Computed values

Crystal	Space group	System	Functional	Result	observed
lithium niobate-type MgTiO₃	-	-	r2SCAN	computed energy gap 3.84 eV	MgTiO3 (R-3): band gap = 3.7 eV (298 K)
Sr₂Au₄ZnAgAl₄	C2/m	external pressure of 2 GPa	BEEF-vdW	density of states N(E) averaged over approximately EF ± 0.4 eV 0.355 states/eV per atom	-
HfPdCu₄	F4̄3m	-	MACE-MPA-0 (machine-learned potential)	VRH shear modulus G 66.15 GPa; Hill-averaged Young's modulus 174.0 GPa; C11 241.5 GPa; C12 115.1 GPa; C44 68.19 GPa; νH 0.316	-
PdPt₃Ag₂S₆	C2/m	-	PBEsol	bulk modulus B0 75 GPa	-